Calculated properties

## Rh(acac)2 adsorbed on Rh(100), acac: acetylacetonate
rev-vdW-DF2 results
shortest bond between an Rh atom of the adsorbate and an Rh atom of the surface: 2.39 Å
nearest-neighbour C_ads–Rh_surf distance: 2.17 Å
nearest-neighbour O_ads–Rh_surf distance: 2.23 Å
longest C-C bond length in the adsorbate: 1.52 Å
maximum Rh-O bond length within the adsorbate: 2.07 Å
maximum C-O bond length within the adsorbate: 1.35 Å

## a-In–Ga–Zn–O with cation ratio In:Ga:Zn = 1:4:1, Ga atom (neighbours O at 1.83, 1.85, 1.85, 2.01 and 2.17 Å; nearest metal Ga at 2.93 Å), pristine, quenched model 7
HSE06 ΔSCF on r2SCAN geometries results
remark: not checked against measurements; a learned potential made the glass
ΔBE(Ga 2p) relative to the Ga mean in the defect-free film: -0.15 eV

## wurtzite gallium mononitride (space group P6₃mc), indium atom occupying a gallium lattice site complexed with a nitrogen self-interstitial, μ_tot(q = 0) = 1 μB, μ_tot(q = -1) = 0 μB
HSE06 hybrid DFT results
remark: the pair isn't bound at some charges
(1−/0) thermodynamic transition level above the valence band edge: 2.65 eV
(1−/0) thermodynamic transition level below the conduction band edge: 0.56 eV

## a regular O atom (as a self-trapping site) near the interface of amorphous HfO2 on amorphous InGaZn4O7, 3.7 Å into the amorphous HfO2 from interface 1, at a site bonded to 2 Hf
HSE06 hybrid DFT results
remark: one site in one model; a metastable level; this method missed its lab check
+1/0 trap level above the valence band edge of amorphous HfO₂: 0.91 eV
trap level (+1/0) below E_C of a-HfO₂: 4.64 eV

## the aqueous cleavage of the Si-H bond of SiH-H on an edge of a ten-atom cage cut from silicon and capped with H, as on a (100) face (a cluster model of silicon) by water (helped by H3PO4), 3 further explicit waters, etchant at 1 mol/L, direct path with no adduct
ωB97M-V/C-PCM//B3LYP-D4 results
remark: this method missed its lab check
activation free energy at 25 °C (largest rise from the reactants or any earlier minimum): 154.6 kJ mol⁻¹
base-10 logarithm of the per-bond Eyring rate in s⁻¹ at 25 °C and an etchant concentration of 1 mol L⁻¹: -14.3

## monolayer-H-terminated 4H-SiC(0001̄), one H per surface C atom, after adsorbing 3.1 HF per nm², 0.98 nm² surface cell
r2SCAN+rVV10 results
remark: a rebuilt layer, which a real surface needn't reach; from a provisional projection; on the hexagonally stacked one of this polytype's two terraces
F-Si ICOHP (avg.), added F attached to 1 Si: -8.91 eV
mean ICOBI per F–Si bond, added F with 1 Si neighbours: 0.68

## organosilicate glass (SiCOH) with CH2 as a quarter of its bridges (modelled as Si32C16O48H32), reaction Si-O + CH3OH → Si-OCH3 + H-O of one molecule with one Si-O bond, at one 1.64 Å bond picked for a low product, with the attacked Si bonded to 3 O and 1 C, and the leaving O to 2 Si at an angle of 135° to the bond
r2SCAN+rVV10 results
remark: this method missed its lab check on reaction energies; the glass is a bond-switching model
ΔG_rxn (25 °C, each gas at 1 bar): 0.30 eV
ΔG_rxn (400 °C, each gas at 1 bar): 0.94 eV
ΔG_rxn (900 °C, each gas at 1 bar): 1.74 eV

## Mg3CdTe4 (space group P-43m), interstitial Ti, an ordered alloy
r2SCAN+rVV10 with HSE06 band edges results
remark: a lower state may be missing
zero-phonon line for electron capture in charge state +2: 1.48 eV
structural relaxation energy after a defect of charge +2 captures an electron: 0.23 eV
mean energy of the phonons coupled to electron capture by a center of charge +2: 25 meV
lower limit on the Huang–Rhys factor for electron capture by a center of charge +2: 9.2
classical ΔE_b for nonradiative electron capture at charge +2: 1.71 eV
emission FWHM at 300 K for electron capture in charge state +2: 0.27 eV

## α-quartz SiO2 (space group P3221), C on O's site next to interstitial Na, in its lowest form at each charge
DD-r2SCAN results
remark: not checked against measurements
algebraically smallest eigenvalue of P_ij, the elastic dipole tensor, in the -1 charge state with E_F at the valence-band edge (positive if the crystal expands): 1.4 eV
elastic dipole tensor, middle principal component, q = -1, E_F at VBM, positive if the defect expands the lattice: 5.5 eV
largest principal value of the elastic dipole tensor in charge state -1 with the Fermi level at the VBM (positive for lattice expansion): 10.5 eV

## the aqueous cleavage of the Si-O bond of Si(OH)3-OB(OH)2 (a cluster model of borosilicate glass) by H2PO4⁻, 3 further explicit waters, etchant at 1 mol/L, associative path
ωB97M-V/SMD//B3LYP-D4 results
remark: this method missed its lab check
gas-phase electronic contribution to ΔG‡ at 25 °C: -140.8 kJ mol⁻¹
solvation part of ΔG_act (continuum model, T = 25 °C): 127.8 kJ mol⁻¹
ZPE correction to the activation free energy at 25 °C: 5.6 kJ mol⁻¹
thermal enthalpy part of the Gibbs energy barrier at 25 °C: -4.5 kJ mol⁻¹
entropic barrier −TΔS‡ at 25 °C: 64.6 kJ mol⁻¹

## the gas-phase protolysis Ni(Me-amd)2 + HI → Ni(Me-amd)I + HMe-amd, HMe-amd: N,N'-dimethylacetamidine, Me-amd: N,N'-dimethylacetamidinate
ωB97M-V//ωB97X-D3(BJ) results
remark: this method missed its lab check on transition metals' reaction enthalpies
ΔH_r(T = 298 K): -45.5 kJ mol⁻¹
molar Gibbs energy change on reaction at 100 °C and a pressure of 1 bar: -70.9 kJ mol⁻¹
molar Gibbs energy change on reaction at 200 °C and a pressure of 1 bar: -78.6 kJ mol⁻¹
molar Gibbs energy change on reaction at 300 °C and a pressure of 1 bar: -86.5 kJ mol⁻¹
molar Gibbs energy change on reaction at 400 °C and a pressure of 1 bar: -94.4 kJ mol⁻¹

## the reaction Mo((CH3)3CN)2Cl2* → Mo((CH3)3CN)2Cl* + Cl* on Mo(110) precovered with 3.4 C2H5 per nm², 1.75 nm² cell
optB88-vdW//rev-vdW-DF2 results
remark: the same calculation in rev-vdW-DF2 missed its lab check on clean surfaces' barriers; the saddle has no imaginary mode on a rigid slab; the clean surface's value is doubtful
transition-state energy relative to that on the clean surface, both referenced to the gas phase: 1.13 eV

## Al₂O₃ on In₃GaZn₂O₈ (both amorphous), O atom (bonded to 1 H at 1.00 Å and 3 In at 2.23 to 2.33 Å; bonded to the added H; 5.8 Å into the amorphous In3GaZn2O8 from the interface) at an O vacancy with added 2 H (charge +4; 6.8 Å into the amorphous In3GaZn2O8 from the interface) in a stack
PBEsol ΔSCF on HSE06 geometries results
remark: atoms' shifts narrowly missed their lab check; one small model of the interface; includes a wider rearrangement of the stack; an unsure alignment; the passivant doesn't stay bonded at the defect; the defect has rebonded away from its first site
O 1s binding energy shift relative to the average inside the defect-free amorphous In₃GaZn₂O₈: 1.46 eV
initial-state O 1s CLS vs. the mean line of the defect-free a-In₃GaZn₂O₈ interior: 1.02 eV
core-hole relaxation contribution to the O 1s chemical shift vs. the defect-free a-In₃GaZn₂O₈ interior average: 0.44 eV

## bare RuAl (110) substrate, surface Ru atom (bonded to 6 Al and 4 Ru, and to C of the adsorbate; 0.1 Å above the adsorbate-free surface's top heavy atom) beside intact adsorbed NiCp2, at a coverage of 1.00/nm²
r2SCAN on r2SCAN+rVV10 geometries results
remark: partly dissociated, with a bond stretched by over 18%
ground-state q_Bader(Ru): -1.42 e
Bader charge of Ru with the core hole (hole charge included): -1.32 e

## a-Si₂N₂O (1.7 NH₂ nm⁻², 3.4 OH nm⁻², 3.4 NH nm⁻²), etch step (*N)(*O)2Si(NH2) + HF(g) + NH3(g) → (*N)(*O)SiF(NH2) + *OH + NH3(g) (HF breaking the Si-O back bond, with NH3 as the proton's relay), fourfold-coordinated Si, initially 1.63/1.64 Å from its O neighbors and 1.71/1.72 Å from its N neighbors, 1.63 Å bond dissociates, 1.18 nm² simulation cell
HSE06-D3(BJ)//r2SCAN+rVV10 results
remark: r2SCAN+rVV10 missed its lab check on barriers; a better way to the gas may need less; a higher saddle may lie on the way; a proton is already shared or passed in the adsorbed state; its edge-sharing tetrahedra may be unusually reactive; one patch of a glass that a learned potential made; one site of one small amorphous model; other bonds change too; the saddle covers only a later part of the step; the surface is metastable, as it has a lower form
max(E_later − E_earlier) over all pairs of states on the reaction pathway, desorption included: 1.38 eV

## near-interface Si vacancy, SiO₂ on relaxed (001) Si₀.₂₅Ge₀.₇₅, 8.0 Å deep in Si₀.₂₅Ge₀.₇₅ from interface 1, site coordinated by 3 Ge and 1 Si
r2SCAN meta-GGA results
remark: one site in one model; includes a wider rearrangement of the stack; not converged with the cell's size; the same calculation in HSE06 missed its lab check
effective correlation energy U for defect charge q = -1: 0.19 eV
effective correlation energy U for defect charge q = -2: 0.44 eV
effective correlation energy U for defect charge q = -3: 0.31 eV

## the reaction Si3H8* → SiH3SiH2SiH2* + H* on Ni-terminated δ-Ni2Si(100) (axes b < a < c) precovered with 2.9 PF3 per nm², 1.05 nm² cell
r2SCAN+rVV10//rev-vdW-DF2 results
remark: not checked against measurements; the layer rearranges into a higher form than its reference, and a lower one may exist; an adsorbate has partly split; it may split as it lands
reaction energy for separately adsorbed reactants and products: -0.34 eV

## surface of amorphous InGaZnO₄, initially clean, with HCl adsorbed at an areal density of 3.4 nm⁻², reaction HCl(g) → HCl(surface, split or whole), 1.16 nm² surface cell
r2SCAN+rVV10 results
remark: not checked against measurements; a rebuilt layer, which a real surface needn't reach; one patch of a glass that a learned potential made
mean ΔE_rxn from zero up to this coverage: -2.44 eV
coverage-averaged reaction energy, 1.7 nm⁻² → this coverage: -2.47 eV

## a-In–Ga–Zn–O with cation ratio In:Ga:Zn = 10:1:1, O atom (bonded to 2 In and 1 Ga; 2.69 Å from the defect) at an O vacancy holding two H (charge 0; as two H on metals; the missing O was bonded to 3 In and 1 Ga; nearest metals Ga at 1.8 Å, In at 2.3 Å, In at 2.4 Å, In at 2.5 Å and In at 3.6 Å)
r2SCAN meta-GGA results
remark: not checked against measurements; a learned potential made the glass; includes a lasting rearrangement of the glass; with the core hole its sign may differ
initial-state contribution to the O 1s binding energy shift from the average over O atoms in the defect-free film: 0.07 eV
defect-induced initial-state shift in the O 1s binding energy of the same atom: -0.08 eV

## hydroxyl-covered monoclinic HfO₂(1̄11) with OH densities of 2.3 nm⁻² (terminal) and 2.3 nm⁻² (bridging), surface Hf atom (bonded to 6 O, and to Cl of the adsorbate; 2.0 Å below the adsorbate-free surface's top heavy atom; one of 3 alike) beside the adsorbed product of the step O-H* + WCl5 → O-WCl4* + HCl, at a coverage of 0.76/nm²
r2SCAN on r2SCAN+rVV10 geometries results
remark: the product may have lower forms
ground-state q_Bader(Hf): 2.61 e
Bader charge of Hf with the core hole (hole charge included): 2.69 e
local spin moment m_s(Hf) in the ground state: 0.01 Bohr magnetons
local spin moment of Hf in the presence of the core hole: 0.15 Bohr magnetons

## tin at the coincidence-lattice interface of iridium (111) with the (0001) face of β-phase Si₃N₄, 1.60 nm² of interface per solute atom, surface cell ratio 25:3, relative rotation 30°, residual Si₃N₄ strain 3.2% / 3.2%
RPBE results
remark: not checked against measurements; an idealized interface, with no sites tried inside the Si3N4
E_seg at the most favorable segregation site, relative to a substitutional site in bulk Ir (negative if bound): -1.50 eV

## Mg substituting for Sc at the Σ5 (310)[001] symmetric tilt grain boundary in L12 Al₃Sc, solute coverage of 1.89 nm⁻²
LAK + Landauer transport results
remark: the same calculation in r2SCAN missed its lab check on pure metals' clean boundaries; may not be converged
ΔRA relative to the clean boundary: -0.040 fΩ m²
areal resistance: 1.77 fΩ m²
average electron reflection coefficient: 50.5 %
ballistic Landauer conductance per unit area: 0.2859 ×10¹⁵ S/m²

## aqueous cleavage of the Ge-Ge bond of Ge(OH)2-Ge on an edge of a ten-atom cage cut from germanium and capped with H, as on a (100) face (a cluster model of germanium) by OH⁻, explicit solvation by 3 further H2O, 1 mol dm⁻³ etchant, by an associative mechanism
r2SCAN-D4/SMD//B3LYP-D4 results
remark: this method missed its lab check
Gibbs energy ΔG of the post-reactive complex relative to the reactants at infinite separation (25 °C): 9.4 kJ mol⁻¹

## near-interface O vacancy in Al₂O₃/In₀.₅Ga₀.₅As(110), 2.3 Å into the amorphous Al2O3 from interface 1, the upper (110) face of In0.5Ga0.5As against Al2O3, total charge +1, reaction: H in the O vacancy → the vacancy + H on a nearby anion
r2SCAN meta-GGA results
remark: one path at one site in one model; only H's modes are counted; not checked against measurements
zero-point energy of the transition state minus that of the reactant state, with hydrogen: -0.061 eV
ZPE correction to the forward barrier (D): -0.043 eV
ΔE_ZPE,rev (H): -0.147 eV
ΔZPE‡_rev (D): -0.104 eV
ZPE correction to the reaction energy (H): 0.086 eV
ΔZPE of reaction for D: 0.061 eV